First-principles data

crystal, space group, theory, remark, share of the crystal's semilocal gap that the face keeps [%]
RaAgAuGeS4, P21212, derived from a search for surface states (r²SCAN), -, 100
In2Hf3O9, C2, derived from a search for surface states (r²SCAN), -, 73
TmAgSe2, Pnma, derived from a search for surface states (r²SCAN), may differ on a face or cut of like energy; 4f levels left out, 98
ZnBe2Se3, Imm2, derived from a search for surface states (r²SCAN+rVV10), may differ on a face or cut of like energy, 93
BeSi4O9, C2, derived from a search for surface states (r²SCAN), may differ on a face or cut of like energy, 90
Cu2Ga2W3MoO16, Pc, derived from a search for surface states (r²SCAN), may differ on a face or cut of like energy, 100
Sr4GeSi3O8(OH)8, P1, derived from a search for surface states (r²SCAN), may differ on a face or cut of like energy, 86
Zn2Be4SeS5, Cm, derived from a search for surface states (r²SCAN+rVV10), may differ on a face or cut of like energy, 93